Compound & Case & Method & Remark & Result \\
\hline
intermediate in the aqueous cleavage of the In-O bond of In(OH)2(H2O)-OGa(OH)2(H2O) (a cluster model of an oxide of In, Ga, Zn or Sn, such as IGZO or ITO) by HCl & 3 further explicit waters, etchant at 1 mol/L, its parts already together, a path on which the metal first binds the new group; at this point: with the bond whole and a new group other than water on the metal & ωB97M-V/SMD//B3LYP-D4 & - & In-O Wiberg bond order (bond to the leaving group) 0.31; intrinsic atomic orbital charge on the central In 1.46 e; intrinsic atomic orbital charge on the leaving O -0.86 e; In-Cl Wiberg bond order (new bond) 0.66 \\
α-NbPd$_3$ & - & r²SCAN & not checked against measurements & electron-phonon coupling constant λ 0.255; transport electron-phonon coupling constant λ_tr (along a) 0.249; transport electron-phonon coupling constant λ_tr (along c) 0.238; logarithmic average phonon energy ω_log 16.8 meV \\